## N2O* dissociation to N2* + O* on Cl/Ir(111) with 7.8 Cl atoms/nm², 1.03 nm² of surface per periodic cell
r2SCAN+rVV10//rev-vdW-DF2 results
remark: the same calculation in rev-vdW-DF2 missed its lab check on clean surfaces' barriers; the layer rearranges into a higher form than its reference, and a lower one may exist; the search may have missed a lower arrangement of the layer; it binds differently on the clean surface
coverage-induced shift of the transition-state energy from its clean-surface value, both relative to the gas phase: 0.92 eV

## the reaction HCOOH* → HCOO* + H* on Mo(321) precovered with 1.8 acac per nm², 1.67 nm² cell, acac: acetylacetonate
r2SCAN+rVV10//rev-vdW-DF2 results
remark: the same calculation in rev-vdW-DF2 missed its lab check on clean surfaces' barriers; the layer has a lower arrangement that the search missed; the clean surface's cell may differ in width
coverage-induced shift of the transition-state energy from its clean-surface value, both relative to the gas phase: -0.15 eV

## the reaction Ru(C6H6)(tmm)* → Ru(tmm)* + C6H6* on Ru(0001) precovered with 7.5 CO per nm², 1.59 nm² cell, tmm: trimethylenemethane
rev-vdW-DF2 results
remark: this method missed its lab check on clean surfaces' barriers; the clean surface's value is doubtful; DFT didn't follow the whole path
coverage-induced shift of the transition-state energy from its clean-surface value, both relative to the gas phase: -0.35 eV

## reaction Rh(MeCp)(chd)* → Rh(cyclo[CH2CHCHCHCHCH])(MeCp)* + H* on Rh(211) precovered with 11.2 H per nm², 1.78 nm² cell, chd: 1,3-cyclohexadiene
RPBE//rev-vdW-DF2 results
remark: the barrier may be too low, as DFT didn't follow the whole path; DFT didn't follow the whole path; the clean surface's value is doubtful; it binds differently on the clean surface
coverage-induced shift of the transition-state energy from its clean-surface value, both relative to the gas phase: 1.41 eV

## SiH3CH3(ads) → SiH2CH3(ads) + H(ads) on C54 TiSi2(111) (Si termination, CH3CH(CH3)O precoverage 4.4 nm⁻²), 1.36 nm² of surface per periodic cell
r2SCAN+rVV10//rev-vdW-DF2 results
remark: the same calculation in rev-vdW-DF2 missed its lab check on clean surfaces' barriers; the layer has a lower arrangement that the search missed; the saddle has no imaginary mode on a rigid slab; the surface itself rearranges; counts from the reactant's rearranged layer; the top may be too high, as its layer is in a higher form than the reactant's; the search may have missed a lower arrangement of the layer; a reactant or product has no intact minimum; it binds differently on the clean surface; the clean surface's value is doubtful
coverage-induced shift of the transition-state energy from its clean-surface value, both relative to the gas phase: 1.42 eV